Formula  Symmetry  System  Theory  Result
CsAg2In2As3  P-4m2, No. 115  biaxial ε∥ = -0.75%, (001) plane  GGA-PBEsol  atomic volume 25.9 Å³ per atom
NbAg  P4/mmm, No. 123  biaxial ε∥ = +1.5%, (001) plane  GGA-PBE  D(E) averaged from about 0.2 eV below to about 0.2 eV above EF 0.978 states/eV per atom; mean Fermi velocity ⟨vF⟩ 5.278 10⁵ m/s